DFT results

GaZn₂RhCa in Imm2 | DFT-r2SCAN | bulk resistivity times mean free path along the axis where the product is largest 15.9 ×10⁻¹⁶ Ω m²
In₃PdMg₃Ge₂ in P6̄2m | DFT-r2SCAN | bulk resistivity times mean free path along the axis where the product is largest 35.9 ×10⁻¹⁶ Ω m²
Mn₂LiK₃Cl₉ in P3̄m1 | r2SCAN+U | bulk resistivity times mean free path along the axis where the product is largest 311 ×10⁻¹⁶ Ω m² | spin polarisation of the current 100 %
AlZrIr₂ in I4/mmm | DFT-r2SCAN | bulk resistivity times mean free path along the axis where the product is largest 227 ×10⁻¹⁶ Ω m²
ZnCuAgGeTe₄ in I4̄ | r2SCAN+rVV10 | bulk resistivity times mean free path along the axis where the product is largest 542 ×10⁻¹⁶ Ω m²
PtCaGeSi in Cmcm | DFT-r2SCAN | bulk resistivity times mean free path along the axis where the product is largest 30.9 ×10⁻¹⁶ Ω m²
Ga₂RuMgSc₄ in R3̄m | DFT-r2SCAN | bulk resistivity times mean free path along the axis where the product is largest 21.0 ×10⁻¹⁶ Ω m²
Hg2ReF6 in P-31m | r2SCAN+rVV10 | bulk resistivity times mean free path along the axis where the product is largest 114 ×10⁻¹⁶ Ω m²
Ag₂RhMg₃ in P3̄m1 | DFT-r2SCAN | bulk resistivity times mean free path along the axis where the product is largest 15.5 ×10⁻¹⁶ Ω m²
ordered La₃Mg₀.₅Zn₁.₅ in P2₁/m | DFT-r2SCAN | bulk resistivity times mean free path along the axis where the product is largest 39.0 ×10⁻¹⁶ Ω m²
Mg3Ga13 in Amm2 | DFT-r2SCAN | bulk resistivity times mean free path along the axis where the product is largest 11.0 ×10⁻¹⁶ Ω m²
V in Fddd | DFT-r2SCAN | bulk resistivity times mean free path along the axis where the product is largest 6.46 ×10⁻¹⁶ Ω m²